Relaxed structures from a DFT study of an O vacancy near the interface of HfO2 on Ga-terminated GaAs(001)

They can include metastable forms and reference structures, such as a clean host or a free molecule. Learned potentials proposed many of the starting structures, and made any amorphous part.

A reaction's end (As40Ga48H4Hf38O86), relaxed in r2SCAN:
216
Lattice="11.3358 0 0 0 11.3358 0 0.2078 -0.655 27.7449" pbc="T T T"
Ga 8.304 0.362 0.242
Ga 5.519 8.313 0.245
Ga 3.37 10.86 0.215
Ga 5.917 2.682 0.434
Ga 11.071 3.05 0.38
Ga 2.527 5.535 0.459
Ga 0.408 8.157 0.585
Ga 8.688 5.583 0.773
As 7.196 9.777 1.541
As 4.348 1.286 1.657
As 9.941 1.372 1.75
As 4.215 6.878 1.752
As 1.671 9.827 1.762
As 1.354 4.064 1.899
As 7.157 4.152 1.934
As 10.126 7.041 2.01
Ga 0.123 11.247 3.097
Ga 5.802 11.178 3.075
Ga 2.925 2.661 3.165
Ga 5.701 5.597 3.231
Ga 2.913 8.344 3.244
Ga 8.592 8.526 3.18
Ga 8.589 2.72 3.288
Ga 0.105 5.552 3.392
As 1.498 1.287 4.59
As 7.153 1.263 4.601
As 4.312 4.128 4.607
As 7.167 7.037 4.577
As 4.363 9.81 4.564
As 10.043 9.879 4.599
As 9.976 4.134 4.708
As 1.541 6.978 4.723
Ga 2.926 -0.134 6.005
Ga 8.6 -0.083 6.04
Ga 0.099 2.707 6.045
Ga 5.761 2.718 6.015
Ga 8.54 5.591 6.044
Ga 5.754 8.421 6.018
Ga 2.952 5.549 6.091
Ga 0.081 8.42 6.052
As 4.341 1.303 7.411
As 1.509 4.124 7.445
As 9.982 6.989 7.436
As 7.16 9.831 7.429
As 10.008 1.325 7.47
As 7.152 4.155 7.476
As 4.367 6.999 7.473
As 1.513 9.817 7.472
Ga 2.971 2.744 8.832
Ga 0.068 5.538 8.828
Ga 8.544 8.395 8.829
Ga 0.075 -0.105 8.884
Ga 5.745 -0.091 8.86
Ga 8.603 2.748 8.904
Ga 5.758 5.592 8.92
Ga 2.935 8.398 8.909
As 1.58 1.358 10.238
As 1.495 6.906 10.242
As 9.901 9.791 10.249
As 7.157 1.316 10.287
As 4.326 4.157 10.297
As 10.023 4.176 10.328
As 7.172 7.036 10.317
As 4.362 9.842 10.324
H 11.159 0.159 11.531
Ga 11.356 8.303 11.576
Ga 2.933 -0.07 11.743
Ga 5.759 2.748 11.69
Ga 0.188 2.764 11.703
Ga 2.878 5.525 11.745
Ga 8.611 5.646 11.717
H 0.345 10.979 11.679
Ga 8.475 -0.128 11.783
Ga 5.802 8.48 11.784
As 10.078 1.322 13.041
As 4.339 7.001 13.049
As 1.454 9.682 12.962
As 7.155 4.255 13.099
As 4.359 1.397 13.171
As 9.956 7.053 13.187
As 1.5 4.135 13.289
As 7.109 9.828 13.384
Ga 8.56 2.691 14.247
Ga 10.865 10.58 14.21
Ga 2.796 8.274 14.397
Ga 5.582 5.51 14.479
Ga 0.239 5.859 14.525
Ga 3.259 3.019 14.649
Ga 5.981 0.331 14.662
Ga 8.961 8.754 14.751
O 7.525 1.337 14.908
O 1.644 6.962 15.102
O 4.317 4.399 15.33
H 3.363 9.231 15.474
O 0.445 -0.214 15.772
O 8.967 3.022 16.067
O 3.091 2.039 16.168
O 5.966 6.119 16.187
O 11.018 5.517 16.31
O 8.278 7.92 16.366
O 5.793 0.824 16.477
O 10.902 8.218 16.474
O 5.501 9.149 16.836
O 8.736 -0.213 17.048
Hf 1.604 0.918 16.972
Hf 7.789 1.468 16.994
O 3.272 -0.214 17.147
O 0.723 2.773 17.074
Hf 1.444 7.03 17.148
Hf 10.462 10.19 17.099
O 3.498 7.27 17.206
Hf 10.371 3.83 17.278
Hf 4.251 5.264 17.271
Hf 6.427 7.608 17.473
O 2.204 5.138 17.601
Hf 9.733 7.3 17.85
O 1.7 8.99 17.814
Hf 4.509 1.384 17.933
Hf 3.8 9.351 17.884
O 11.358 0.303 18.223
O 4.069 3.474 18.269
O 9.238 5.306 18.322
O 6.523 1.956 18.63
O 9.146 2.303 18.562
O 5.374 6.063 18.721
Hf 1.975 3.553 18.828
O 0.21 6.936 18.837
O 10.293 9.131 18.809
O 2.436 1.529 18.913
O 7.937 7.776 18.895
O 4.876 -0.183 19.157
O 11.247 3.819 19.185
O 5.035 8.449 19.361
Hf 0.912 8.932 19.703
Hf 10.592 1.156 19.888
O 2.53 7.32 20.077
O 2.717 10.053 20.064
Hf 9.618 4.7 20.203
Hf 7.64 2.114 20.287
O 8.825 0.445 20.429
Hf 4.533 6.746 20.535
O 2.285 4.58 20.56
O 0.223 10.735 20.677
O 7.709 4.107 20.831
Hf 7.936 8.044 20.838
Hf 4.881 9.979 20.8
O 0.805 1.873 21.079
O 9.726 2.746 21.1
O 9.264 6.527 21.113
Hf 2.292 0.411 21.159
O 5.046 4.747 21.302
O 6.783 9.69 21.283
O 6.455 6.804 21.356
O 11.158 5.08 21.539
Hf 1.459 6.368 21.52
O 0.447 8.151 21.547
O 9.251 9.387 21.641
O 3.499 2.16 21.685
O 6.718 1.147 21.797
O 4.387 8.34 21.961
O 4.147 -0.091 22.15
Hf 3.407 4.041 22.212
Hf 8.075 -0.384 22.278
Hf 6.689 4.954 22.438
O 3.242 6.199 22.441
Hf 11.265 3.128 22.467
Hf 11.067 9.853 22.64
O 1.62 10.74 22.766
Hf 10.04 6.318 23.097
O 9.904 0.186 23.161
O 1.649 3.89 23.218
O 7.984 6.259 23.349
Hf 4.73 1.455 23.382
O 0.688 6.415 23.543
O 6.386 3.051 23.562
O 9.91 4.248 23.552
O 10.108 8.32 23.747
Hf 4.16 7.635 23.856
O 0.35 1.968 24.03
O 5.573 5.637 24.053
O 7.658 10.264 24.089
O 3.926 3.404 24.182
O 4.358 9.771 24.434
O 2.997 1.104 24.496
O 2.303 8.294 24.541
O 6.041 7.997 24.576
Hf 2.425 10.381 24.71
O 5.904 0.714 24.837
O 11.505 10.224 24.786
Hf 1.937 2.915 25.08
Hf 10.566 0.709 25.158
O 3.35 6.127 25.24
O 9.149 2.159 25.311
Hf 7.14 2.357 25.33
O 9.633 6.287 25.302
Hf 7.401 6.532 25.301
Hf 6.171 9.857 25.305
Hf 1.404 6.565 25.43
O 7.764 4.395 25.521
Hf 9.862 4.255 25.582
O 0.62 4.563 25.582
Hf 9.903 8.79 25.647
Hf 4.758 4.697 25.689
O 7.989 8.353 26.134
O 0.526 1.789 26.463
O 9.576 10.674 26.475
O 5.735 3.064 26.641
O 11.435 7.917 26.562
O 2.482 10.63 26.624
O 3.1 3.868 26.652
O 5.857 6.231 26.701
O 7.309 0.922 27.206
O 5.083 9.258 27.175
H 8.238 5.91 27.487
O 1.77 6.291 27.528
O 10.038 3.73 27.584

A reaction's end (As40Ga48H4Hf38O86), relaxed in r2SCAN:
216
Lattice="11.3358 0 0 0 11.3358 0 0.2078 -0.655 27.7449" pbc="T T T"
Ga 8.31 0.372 0.248
Ga 5.53 8.318 0.24
Ga 3.382 10.873 0.213
Ga 5.932 2.699 0.447
Ga 11.08 3.06 0.378
Ga 2.534 5.544 0.457
Ga 0.424 8.171 0.581
Ga 8.705 5.599 0.777
As 7.208 9.791 1.543
As 4.366 1.299 1.661
As 9.955 1.389 1.752
As 4.23 6.892 1.752
As 1.695 9.841 1.761
As 1.365 4.078 1.902
As 7.178 4.17 1.942
As 10.146 7.059 2.012
Ga 0.157 -0.058 3.089
Ga 5.828 11.2 3.083
Ga 2.95 2.685 3.165
Ga 5.728 5.625 3.232
Ga 2.945 8.367 3.249
Ga 8.619 8.553 3.18
Ga 8.618 2.747 3.296
Ga 0.132 5.578 3.398
As 1.528 1.314 4.596
As 7.187 1.288 4.607
As 4.34 4.155 4.602
As 7.198 7.065 4.579
As 4.396 9.835 4.577
As 10.082 9.913 4.585
As 10.007 4.163 4.72
As 1.571 7.008 4.728
Ga 2.962 -0.101 6.013
Ga 8.661 -0.046 6.037
Ga 5.793 2.754 6.009
Ga 0.119 8.47 6.048
Ga 5.805 8.456 6.031
Ga 0.139 2.742 6.057
Ga 2.991 5.579 6.089
Ga 8.58 5.634 6.054
As 4.386 1.338 7.412
As 10.023 7.053 7.437
As 7.246 9.861 7.427
As 10.058 1.359 7.49
As 1.551 4.166 7.453
As 7.188 4.188 7.469
As 4.405 7.032 7.47
As 1.542 9.86 7.485
Ga 5.843 -0.041 8.825
Ga 3.005 2.769 8.835
Ga 0.121 5.619 8.814
Ga 0.125 -0.057 8.925
Ga 8.641 2.791 8.904
Ga 5.805 5.63 8.911
Ga 2.971 8.434 8.9
Ga 8.627 8.459 8.879
As 4.458 9.877 10.242
As 7.23 1.342 10.301
As 1.612 1.387 10.262
As 4.373 4.194 10.286
As 10.053 4.271 10.287
As 1.532 6.968 10.267
As 7.222 7.069 10.322
As 9.998 9.868 10.322
Ga 3.096 -0.001 11.638
Ga 0.233 2.882 11.611
Ga 0.108 8.412 11.647
Ga 5.831 2.802 11.671
Ga 2.934 5.568 11.735
Ga 8.562 -0.11 11.832
Ga 8.653 5.695 11.751
Ga 5.815 8.498 11.757
As 1.718 9.779 12.844
As 10.162 1.46 12.915
As 4.439 1.44 13.135
As 7.212 4.264 13.135
As 4.385 7.015 13.073
As 1.539 4.172 13.243
As 9.992 7.12 13.227
As 7.113 9.812 13.362
H 10.132 9.884 13.592
Ga 11.269 10.904 13.912
Ga 8.615 2.663 14.265
Ga 2.835 8.301 14.415
Ga 5.574 5.472 14.506
Ga 0.269 5.865 14.503
Ga 6.034 0.345 14.634
Ga 3.241 2.983 14.609
O 7.634 1.257 14.915
Ga 8.666 8.475 14.868
O 1.617 7.036 15.091
O 4.271 4.366 15.311
H 9.217 9.854 15.438
H 3.38 9.226 15.526
O 0.337 -0.226 15.722
O 3.028 1.974 16.097
O 8.987 3.011 16.079
O 5.885 6.042 16.235
O 11.081 5.462 16.275
O 5.78 0.868 16.432
O 8.139 7.608 16.451
O 10.782 8.166 16.495
O 5.486 9.067 16.855
Hf 1.563 0.87 16.953
Hf 7.771 1.488 17.029
O 3.243 -0.254 17.12
O 0.71 2.73 17.093
Hf 1.391 6.991 17.148
Hf 10.367 10.167 17.066
O 3.452 7.22 17.214
O 8.671 -0.173 17.27
Hf 10.384 3.835 17.274
Hf 4.187 5.204 17.268
O 2.151 5.096 17.623
Hf 6.338 7.509 17.573
O 1.656 8.958 17.792
Hf 4.48 1.33 17.909
Hf 9.67 7.296 17.93
Hf 3.77 9.308 17.864
O 11.315 0.28 18.195
O 4.021 3.403 18.238
O 9.237 5.285 18.327
O 6.475 1.93 18.647
O 9.098 2.34 18.6
Hf 1.947 3.496 18.846
O 5.295 5.975 18.757
O 10.258 9.134 18.811
O 2.413 1.469 18.896
O 0.178 6.915 18.853
O 7.877 7.784 18.963
O 4.862 -0.249 19.113
O 11.229 3.785 19.192
O 4.998 8.39 19.361
Hf 0.875 8.923 19.687
Hf 10.56 1.139 19.869
O 2.689 10.031 20.048
O 2.498 7.306 20.073
Hf 9.597 4.658 20.205
Hf 7.605 2.098 20.296
O 8.797 0.438 20.445
O 2.276 4.566 20.554
Hf 4.48 6.704 20.554
O 0.199 10.728 20.671
O 7.686 4.088 20.839
Hf 4.85 9.944 20.784
Hf 7.895 8.011 20.907
O 0.789 1.868 21.05
Hf 2.266 0.39 21.144
O 9.705 2.719 21.121
O 9.249 6.5 21.101
O 5.029 4.702 21.324
O 6.744 9.671 21.318
O 6.399 6.774 21.376
O 11.142 5.053 21.536
Hf 1.43 6.354 21.508
O 0.416 8.14 21.537
O 3.469 2.141 21.679
O 9.222 9.374 21.656
O 6.681 1.131 21.815
O 4.343 8.326 21.959
O 4.132 -0.106 22.122
Hf 3.378 4.018 22.215
Hf 8.053 -0.394 22.285
Hf 6.67 4.93 22.449
O 3.22 6.18 22.431
Hf 11.247 3.1 22.467
Hf 11.049 9.841 22.639
O 1.604 10.722 22.758
Hf 10.03 6.302 23.091
O 9.889 0.177 23.165
O 1.627 3.873 23.226
O 7.97 6.268 23.332
Hf 4.729 1.435 23.363
O 0.677 6.405 23.535
O 6.378 3.037 23.568
O 9.902 4.237 23.554
O 10.101 8.307 23.749
Hf 4.144 7.626 23.853
O 0.349 1.942 24.026
O 5.568 5.63 24.06
O 7.661 10.263 24.107
O 3.919 3.389 24.181
O 4.345 9.765 24.424
O 2.99 1.091 24.483
O 2.292 8.285 24.544
O 6.03 7.994 24.563
Hf 2.412 10.376 24.706
O 5.89 0.705 24.84
O 11.495 10.216 24.786
Hf 1.93 2.9 25.08
Hf 10.553 0.699 25.158
O 3.338 6.112 25.228
O 9.143 2.155 25.313
Hf 7.13 2.347 25.337
O 9.621 6.279 25.293
Hf 7.388 6.526 25.292
Hf 6.155 9.851 25.3
Hf 1.393 6.555 25.425
O 7.754 4.391 25.515
Hf 9.852 4.25 25.583
O 0.611 4.557 25.583
Hf 9.89 8.781 25.647
Hf 4.749 4.687 25.689
O 7.976 8.341 26.134
O 0.522 1.787 26.461
O 9.574 10.666 26.483
O 5.733 3.065 26.649
O 11.424 7.909 26.562
O 2.49 10.631 26.621
O 3.093 3.864 26.653
O 5.85 6.231 26.697
O 7.32 0.939 27.213
O 5.094 9.266 27.173
H 8.247 5.914 27.486
O 1.782 6.301 27.523
O 10.044 3.737 27.586

A reaction's end (As40Ga48H2Hf38O86), relaxed in r2SCAN:
214
Lattice="11.3358 0 0 0 11.3358 0 0.2078 -0.655 27.7449" pbc="T T T"
Ga 8.307 0.361 0.24
Ga 5.521 8.312 0.244
Ga 3.374 10.858 0.215
Ga 5.921 2.682 0.434
Ga 11.073 3.049 0.378
Ga 2.53 5.533 0.458
Ga 0.412 8.155 0.584
Ga 8.692 5.581 0.774
As 7.199 9.776 1.543
As 4.353 1.284 1.659
As 9.943 1.371 1.752
As 4.218 6.877 1.754
As 1.676 9.824 1.765
As 1.356 4.063 1.9
As 7.161 4.15 1.937
As 10.13 7.038 2.013
Ga 0.126 11.245 3.099
Ga 5.805 11.176 3.082
Ga 2.927 2.659 3.168
Ga 5.705 5.595 3.234
Ga 2.917 8.34 3.25
Ga 8.596 8.524 3.183
Ga 8.591 2.719 3.295
Ga 0.109 5.55 3.4
As 1.499 1.284 4.594
As 7.156 1.262 4.61
As 4.314 4.125 4.61
As 7.171 7.035 4.581
As 4.365 9.808 4.575
As 10.046 9.877 4.604
As 9.979 4.132 4.718
As 1.544 6.976 4.733
Ga 2.923 -0.138 6.015
Ga 5.758 2.716 6.023
Ga 5.762 8.418 6.028
Ga 8.605 -0.086 6.05
Ga 0.101 2.699 6.055
Ga 2.954 5.542 6.099
Ga 8.543 5.594 6.054
Ga 0.084 8.422 6.063
As 4.336 1.299 7.421
As 7.168 9.829 7.442
As 10.016 1.316 7.489
As 1.512 4.114 7.456
As 7.152 4.154 7.48
As 4.37 6.996 7.478
As 9.985 6.994 7.45
As 1.508 9.821 7.493
Ga 0.07 5.534 8.834
Ga 0.074 -0.106 8.927
Ga 5.742 -0.096 8.866
Ga 2.955 2.722 8.853
Ga 8.603 2.744 8.905
Ga 5.76 5.59 8.925
Ga 2.937 8.396 8.913
Ga 8.568 8.415 8.855
As 1.499 6.904 10.244
As 1.556 1.332 10.275
As 7.159 1.31 10.286
As 4.324 4.147 10.301
As 10.025 4.168 10.331
As 7.18 7.04 10.32
As 4.355 9.843 10.331
As 9.93 9.815 10.296
Ga 11.366 8.305 11.577
Ga 2.916 -0.072 11.748
Ga 0.188 2.748 11.7
Ga 5.763 2.742 11.694
Ga 2.88 5.52 11.749
Ga 8.612 5.64 11.719
Ga 8.48 -0.132 11.778
Ga 5.798 8.475 11.786
As 1.417 9.724 12.925
As 10.109 1.27 12.991
As 7.174 4.235 13.103
As 4.33 7.007 13.053
As 4.358 1.39 13.169
As 9.959 7.054 13.179
As 1.498 4.124 13.287
As 7.114 9.824 13.377
Ga 8.603 2.648 14.219
Ga 10.863 10.581 14.195
Ga 2.76 8.311 14.366
Ga 5.59 5.508 14.472
Ga 0.24 5.859 14.515
Ga 3.265 3.017 14.645
Ga 5.987 0.326 14.654
Ga 8.968 8.754 14.744
O 7.537 1.326 14.894
O 1.639 6.975 15.083
O 4.322 4.399 15.322
H 3.35 9.241 15.455
O 0.447 -0.207 15.757
O 9.003 2.998 16.039
O 3.101 2.04 16.165
O 5.972 6.119 16.18
O 11.025 5.518 16.302
O 8.282 7.921 16.358
O 5.801 0.826 16.467
O 10.904 8.22 16.464
O 5.503 9.149 16.826
O 8.742 -0.215 17.042
Hf 1.61 0.919 16.963
Hf 7.799 1.467 16.981
O 3.278 -0.213 17.14
O 0.734 2.776 17.066
Hf 1.448 7.033 17.132
Hf 10.47 10.191 17.088
O 3.501 7.274 17.194
Hf 10.379 3.828 17.268
Hf 4.255 5.267 17.263
Hf 6.432 7.61 17.464
O 2.209 5.142 17.59
Hf 9.739 7.301 17.842
O 1.702 8.993 17.805
Hf 4.516 1.386 17.924
Hf 3.804 9.35 17.875
O 11.365 0.305 18.214
O 4.076 3.478 18.262
O 9.244 5.305 18.312
O 9.152 2.307 18.549
O 6.531 1.958 18.617
O 5.377 6.066 18.713
Hf 1.983 3.555 18.818
O 0.216 6.937 18.824
O 10.299 9.132 18.799
O 2.442 1.532 18.905
O 7.942 7.776 18.887
O 4.882 -0.179 19.151
O 11.253 3.817 19.178
O 5.038 8.451 19.353
Hf 0.917 8.931 19.695
Hf 10.599 1.158 19.88
O 2.534 7.321 20.072
O 2.722 10.054 20.057
Hf 9.623 4.699 20.194
Hf 7.646 2.115 20.276
O 8.832 0.447 20.419
Hf 4.537 6.748 20.529
O 2.29 4.58 20.554
O 0.228 10.735 20.67
O 7.713 4.107 20.824
Hf 7.94 8.044 20.83
Hf 4.885 9.982 20.792
O 0.809 1.872 21.077
O 9.731 2.747 21.091
O 9.268 6.527 21.106
Hf 2.296 0.41 21.154
O 5.049 4.748 21.297
O 6.46 6.804 21.349
O 6.788 9.691 21.272
O 11.162 5.079 21.533
Hf 1.463 6.368 21.515
O 0.45 8.151 21.539
O 9.255 9.387 21.633
O 3.501 2.16 21.683
O 6.726 1.149 21.787
O 4.392 8.341 21.955
O 4.152 -0.091 22.145
Hf 3.41 4.041 22.207
Hf 8.079 -0.382 22.268
Hf 6.693 4.953 22.431
O 3.245 6.2 22.437
Hf 11.268 3.128 22.462
Hf 11.071 9.852 22.634
O 1.624 10.738 22.762
Hf 10.043 6.319 23.09
O 9.907 0.185 23.156
O 1.651 3.89 23.213
O 7.987 6.259 23.343
Hf 4.73 1.454 23.381
O 9.914 4.249 23.549
O 0.691 6.415 23.539
O 6.386 3.05 23.559
O 10.111 8.32 23.742
Hf 4.162 7.636 23.85
O 0.352 1.969 24.026
O 5.577 5.635 24.048
O 7.655 10.267 24.078
O 3.926 3.404 24.179
O 4.36 9.771 24.431
O 2.998 1.104 24.494
O 2.305 8.294 24.537
O 6.043 7.997 24.57
Hf 2.427 10.38 24.709
O 5.905 0.714 24.837
O 11.507 10.224 24.782
Hf 1.939 2.917 25.076
Hf 10.567 0.709 25.154
O 3.354 6.127 25.236
O 9.151 2.159 25.306
Hf 7.141 2.357 25.328
O 9.635 6.289 25.298
Hf 7.402 6.532 25.295
Hf 6.174 9.856 25.3
Hf 1.407 6.565 25.427
O 7.766 4.395 25.517
Hf 9.863 4.256 25.578
O 0.623 4.563 25.579
Hf 9.907 8.788 25.643
Hf 4.761 4.697 25.686
O 7.991 8.355 26.127
O 0.526 1.789 26.46
O 9.578 10.674 26.472
O 5.738 3.065 26.641
O 3.102 3.868 26.649
O 11.438 7.916 26.561
O 2.485 10.627 26.624
O 5.86 6.232 26.697
O 7.312 0.922 27.204
O 5.087 9.257 27.174
H 8.243 5.907 27.488
O 1.774 6.29 27.525
O 10.041 3.729 27.581

A reaction's end (As40Ga48H4Hf38O86), relaxed in HSE06:
216
Lattice="11.3358 0 0 0 11.3358 0 0.2078 -0.655 27.7449" pbc="T T T"
Ga 8.295 0.371 0.247
Ga 5.506 8.313 0.246
Ga 3.371 10.866 0.23
Ga 5.913 2.697 0.447
Ga 11.059 3.056 0.382
Ga 2.513 5.538 0.465
Ga 0.407 8.159 0.589
Ga 8.687 5.586 0.784
As 7.185 9.783 1.545
As 4.348 1.293 1.673
As 9.932 1.377 1.761
As 4.205 6.883 1.761
As 1.67 9.83 1.776
As 1.342 4.067 1.912
As 7.152 4.16 1.954
As 10.124 7.048 2.025
Ga 5.799 11.182 3.09
Ga 0.118 11.251 3.102
Ga 2.92 2.666 3.174
Ga 5.693 5.608 3.244
Ga 8.585 8.537 3.185
Ga 8.583 2.724 3.304
Ga 2.909 8.346 3.26
Ga 0.1 5.558 3.411
As 1.491 1.291 4.598
As 7.148 1.268 4.62
As 4.305 4.134 4.617
As 7.164 7.048 4.586
As 4.358 9.817 4.582
As 10.038 9.887 4.608
As 9.971 4.139 4.727
As 1.536 6.984 4.744
Ga 2.914 -0.128 6.018
Ga 5.751 2.726 6.029
Ga 5.756 8.429 6.033
Ga 8.602 -0.076 6.057
Ga 0.096 2.708 6.06
Ga 2.948 5.549 6.107
Ga 8.535 5.605 6.058
Ga 0.075 8.433 6.069
As 4.326 1.309 7.425
As 7.163 9.838 7.447
As 10.013 1.325 7.495
As 1.506 4.122 7.463
As 7.146 4.164 7.484
As 4.364 7.007 7.481
As 9.978 7.003 7.455
As 1.499 9.834 7.497
Ga 11.4 5.544 8.837
Ga 0.071 -0.092 8.937
Ga 5.736 -0.084 8.864
Ga 2.949 2.731 8.861
Ga 8.6 2.755 8.907
Ga 5.755 5.602 8.927
Ga 2.929 8.407 8.912
Ga 8.563 8.425 8.86
As 1.493 6.919 10.243
As 1.551 1.345 10.292
As 7.154 1.322 10.283
As 4.319 4.162 10.301
As 10.021 4.177 10.336
As 7.176 7.048 10.325
As 4.352 9.849 10.328
As 9.924 9.827 10.3
Ga 11.357 8.316 11.579
Ga 2.924 -0.067 11.746
Ga 0.181 2.77 11.716
Ga 5.769 2.763 11.688
Ga 2.878 5.541 11.745
Ga 8.611 5.649 11.723
Ga 8.464 -0.128 11.774
Ga 5.793 8.485 11.785
As 1.41 9.733 12.928
As 10.087 1.27 12.987
As 7.174 4.246 13.108
As 4.331 7.016 13.056
As 4.371 1.412 13.161
As 9.952 7.066 13.183
As 1.509 4.161 13.288
As 7.102 9.834 13.375
H 1.79 0.997 14.11
H 1.228 1.494 14.117
Ga 8.592 2.65 14.232
Ga 10.833 10.564 14.21
Ga 2.753 8.315 14.368
Ga 5.599 5.525 14.481
Ga 0.235 5.88 14.528
Ga 5.985 0.342 14.653
Ga 3.285 3.042 14.661
Ga 8.941 8.755 14.749
O 7.541 1.321 14.906
O 1.631 6.991 15.096
O 4.336 4.421 15.332
H 3.35 9.256 15.453
O 0.399 -0.238 15.788
O 8.986 3.005 16.05
O 3.107 2.074 16.19
O 5.983 6.125 16.189
O 11.002 5.526 16.303
O 8.287 7.93 16.37
O 5.786 0.852 16.459
O 10.91 8.232 16.489
O 5.513 9.148 16.818
Hf 1.586 0.937 16.946
Hf 7.779 1.474 16.991
O 0.719 2.791 17.049
O 3.25 -0.195 17.107
O 8.717 -0.205 17.069
Hf 1.457 7.054 17.145
Hf 10.438 10.196 17.118
O 3.509 7.28 17.191
Hf 10.364 3.837 17.272
Hf 4.255 5.283 17.268
Hf 6.434 7.613 17.472
O 2.209 5.157 17.592
Hf 9.749 7.3 17.849
O 1.727 8.994 17.836
Hf 4.486 1.399 17.911
Hf 3.822 9.383 17.855
O 11.356 0.318 18.221
O 4.068 3.495 18.274
O 9.247 5.308 18.323
O 6.508 1.944 18.626
O 9.128 2.324 18.564
O 5.376 6.078 18.718
Hf 1.978 3.568 18.811
O 0.223 6.944 18.83
O 10.301 9.128 18.82
O 2.424 1.551 18.877
O 7.944 7.768 18.89
O 4.838 -0.214 19.107
O 11.242 3.807 19.177
O 5.014 8.454 19.353
Hf 0.921 8.934 19.711
Hf 10.596 1.169 19.889
O 2.521 7.321 20.095
O 2.704 10.067 20.105
Hf 9.612 4.694 20.204
Hf 7.635 2.115 20.275
O 8.831 0.457 20.427
Hf 4.527 6.756 20.534
O 2.276 4.576 20.566
O 0.221 10.742 20.692
O 7.703 4.1 20.835
Hf 7.929 8.041 20.832
Hf 4.861 9.983 20.786
O 0.797 1.871 21.092
O 9.728 2.752 21.1
O 9.25 6.517 21.119
Hf 2.27 0.402 21.205
O 6.779 9.699 21.234
O 5.032 4.754 21.31
O 6.452 6.798 21.352
O 11.147 5.082 21.54
Hf 1.448 6.368 21.526
O 0.439 8.153 21.549
O 9.238 9.379 21.643
O 3.484 2.158 21.719
O 6.723 1.15 21.783
O 4.394 8.341 21.956
O 4.147 -0.087 22.149
Hf 3.395 4.045 22.218
Hf 8.06 -0.385 22.257
Hf 6.678 4.957 22.435
O 3.232 6.203 22.444
Hf 11.261 3.139 22.469
Hf 11.048 9.844 22.646
O 1.604 10.726 22.794
Hf 10.024 6.317 23.105
O 9.879 0.166 23.18
O 1.64 3.89 23.226
Hf 4.71 1.453 23.403
O 7.97 6.254 23.353
O 0.674 6.42 23.546
O 6.361 3.038 23.576
O 9.904 4.252 23.555
O 10.093 8.319 23.755
Hf 4.141 7.637 23.856
O 0.329 1.975 24.036
O 7.597 10.259 24.05
O 5.573 5.621 24.061
O 3.903 3.4 24.195
O 4.337 9.765 24.439
O 2.977 1.099 24.508
O 6.01 7.983 24.592
O 2.291 8.291 24.555
Hf 2.408 10.373 24.735
O 11.485 10.22 24.801
O 5.887 0.714 24.862
Hf 1.919 2.914 25.088
Hf 10.548 0.709 25.157
O 3.343 6.128 25.236
O 9.135 2.16 25.311
Hf 7.123 2.354 25.341
O 9.616 6.282 25.3
Hf 7.385 6.525 25.301
Hf 6.153 9.846 25.297
Hf 1.395 6.558 25.434
O 7.757 4.391 25.529
Hf 9.846 4.248 25.582
O 0.608 4.562 25.586
Hf 4.743 4.696 25.693
Hf 9.894 8.786 25.654
O 7.975 8.355 26.119
O 0.507 1.792 26.467
O 9.551 10.673 26.473
O 11.419 7.906 26.571
O 2.478 10.628 26.644
O 5.724 3.07 26.651
O 3.087 3.875 26.659
O 5.848 6.228 26.708
O 7.31 0.946 27.227
O 5.075 9.262 27.19
H 8.235 5.921 27.498
O 1.766 6.296 27.53
O 10.03 3.737 27.588
